With HSE06, we obtain for free-standing InSe monolayer with an Si adatom (remark: the same atoms are lower as another defect; such values missed their lab check) a transition level above valence band (+1/0) of 1.26 eV, a transition level below conduction band (+1/0) of 1.00 eV, a transition level relative to the vacuum level (+1/0) of -5.17 eV, a transition level above valence band (0/-1) of 2.06 eV, a transition level below conduction band (0/-1) of 0.21 eV and a transition level relative to the vacuum level (0/-1) of -4.37 eV. Calculations on the aqueous conversion of [Hf(C6H5O)(OH)(H2O)6]²⁺ (dodecahedral, singlet, ligand bound by 1 phenolic O) to [Hf(C6H5O)(OH)(H2O)5]²⁺ (pentagonal bipyramidal, singlet, ligand bound by 1 phenolic O) (balanced by liquid water; ligand, in any protonation state: phenolate) with PBE0-D3(BJ)/SMD//B3LYP-D4 with no outer waters (remark: not checked against measurements) yield a standard Gibbs energy change at 25 °C of 2.3 kJ/mol. Calculations on Ni₂Al₃ thermal ALD (Ni(CO)₄/purge/Al(CH₃CH(CH₂)CH₃)3/purge) on Al-terminated Ni₂Al₃(10-11) (doses: 10 Pa for 2 s then 100 Pa for 10 s, with 5 s purges) with a mean-field microkinetic model on optB88-vdW//rev-vdW-DF2 (worse than guessing on published processes) (remark: this model missed its lab check; growth from the precursor alone may be false; the model has no sink for the precursor's carbon, so any that stays limits growth; unlimited, CVD-like growth from an endless supply of gas, off the film's composition, with solid C favoured; the co-reactant alone keeps depositing its own metal; not yet steady) yield a net Al growth per cycle (100 °C) of 58 atoms/nm², a net Ni growth per cycle (100 °C) of 12 atoms/nm², a net Al growth per cycle (200 °C) of 1900 atoms/nm² and a net Ni growth per cycle (200 °C) of 120 atoms/nm². Calculations on the reaction Rh(cod)(Cp)* → Rh(cod)* + (Cp)* on Rh(111) precovered with 5.7 NH per nm² (1.57 nm² cell, cod: 1,5-cyclooctadiene) with rev-vdW-DF2 (remark: the barrier may be too high, as the path starts above the reactants' lowest state; a lower path may have been missed) yield a Rh-C distance in the transition state (breaking bond) of 2.62 Å, a magnitude of the transition state's imaginary frequency (rigid slab) of 56 cm-1, a net Bader charge on the adsorbate in the transition state of -0.15 e and a zero-point correction to the forward barrier of -0.07 eV. Calculations on the point defect Ge_La in A-La₂O₃ (charge -2, spin 1/2, about C1 symmetry, nucleus: O with 1 Ge at 1.98 Å and 5 La at 2.61 to 2.97 Å, 1.98 Å from the atom with the most spin) with r2SCAN on HSE06 geometries (remark: this charge is never the stable one) yield a quadrupole coupling eQVzz/h of ¹⁷O of -3.36 MHz and a net spin on the atom (in its Voronoi cell) of 0.060 electrons. Calculations on the point defect Ge_Al in InAl₃As₄ [P-43m, #215] (ordered alloy) with r²SCAN (remark: this charge state isn't settled) yield a Bader charge of the Ge atom (defect charge +1) of 0.57 e and a Bader charge of the Ge atom (defect charge -1) of 0.45 e. With transition-state theory on HSE06-D3(BJ)//r2SCAN+rVV10, we obtain for the ligand transfer F* + AlH(CH3)2 → H* + AlF(CH3)2, which hands H to a top Al atom (originally bonded to 3 O and 3 F) on fluorinated α-Al₂O₃ (0001) surface with an F coverage of 15.3 nm⁻² (1.37 nm² supercell) (remark: r2SCAN+rVV10 missed its lab check on barriers; a lower path may exist) a log10 of the rate of crossing the barrier in s⁻¹ (from the gas at 1 Torr, per free site, 150 °C) of -14.5, a log10 of the rate of crossing the barrier in s⁻¹ (from the gas at 1 Torr, per free site, 250 °C) of -11.6, a log10 of the rate of crossing the barrier in s⁻¹ (from the gas at 1 Torr, per free site, 350 °C) of -9.5, a log10 of the rate constant of crossing the barrier in s⁻¹ (from the adsorbed state, 150 °C) of -7.4, a log10 of the rate constant of crossing the barrier in s⁻¹ (from the adsorbed state, 250 °C) of -3.6 and a log10 of the rate constant of crossing the barrier in s⁻¹ (from the adsorbed state, 350 °C) of -1.1. Calculations on a Si atom (bonded to 1 O at 1.68 Å and 3 Si at 2.39 to 2.54 Å; 1.3 Å from the defect's centre; 0.4 Å into the Si from the Si/SiO2 interface at the channel's lower face) at an O vacancy (charge 0; 0.2 Å into the Si from the Si/SiO2 interface at the channel's lower face) in a stack of HfO₂ on SiO₂/Si(001) with PBEsol ΔSCF on HSE06 geometries (remark: atoms' shifts narrowly missed their lab check; one small model of the interface; the frozen core made Si's shifts 12% too large in test molecules) yield a core-level Si 2p binding-energy shift (relative to the mean line inside the Si without the defect) of 1.17 eV, an initial-state part of the Si 2p shift (relative to the mean line inside the Si without the defect) of 0.96 eV and a final-state (screening) part of the Si 2p shift (relative to the mean line inside the Si without the defect) of 0.21 eV.